First-principles data

DFT (PBEsol) predicts that Au3SiY2 (space group R-3m) has a bulk modulus K of 120 GPa.